DFT results

Q: What does rev-vdW-DF2 give for WSnS₂Se₂ [P3m1]?
A: The lattice constant a is 3.549 Å, the lattice constant c is 12.08 Å, the density is 6.607 g/cm³ and the mean distance to the nearest neighbour is 2.552 Å.

Q: What does GGA-PBEsol give for Ta2Nb2WC5 [R-3m]?
A: The lattice constant a is 3.129 Å, the lattice constant c is 38.26 Å, the density is 12.15 g/cm³, the mean distance to the nearest neighbour is 2.202 Å, the shortest distance from Nb to its first shell of neighbours is 2.215 Å and the longest distance from Nb to its first shell of neighbours is 2.234 Å.